* Ba1 C1 Co2 N1 (Fmmm, No. 69): DFT-PBE formation energy -0.1 eV per atom
* B1 In2 Sb3 (Imm2, No. 44), uniaxial [001] strain of +2.4%: DFT-r2SCAN density of states within about 0.2 eV of the Fermi level 0.047 states/eV per atom, energy relative to the unstrained cell 3.381 meV/atom, uniaxial stress, positive in tension 1.629 GPa